Compound	Case	Method	Remark	Zn 1s XPS binding energy shift (initial-state approximation) referenced to the mean of all Zn sites in the defect-free film [eV]	Initial-state Zn 1s core-level binding energy shift relative to the same atom in the defect-free structure [eV]
amorphous InGaZnO4 with a low mass density of 5.24 g cm⁻³	Zn atom (neighbours O at 1.97, 1.98, 2.11 and 2.31 Å; H at 1.74 Å; nearest metal Ga at 2.78 Å; 1.74 Å from the defect) at an O vacancy holding one H (charge +1; as H on metal; the missing O was bonded to 1 In and 2 Zn; nearest metals Zn at 1.8 Å, In at 2.2 Å, Zn at 2.9 Å, Ga at 3.1 Å and Ga at 3.2 Å)	DFT (r2SCAN)	not checked against measurements; a learned potential made the glass; without the cell's charged background, about 0.2 eV higher per unit of positive charge; with the core hole its sign may differ	0.53	0.48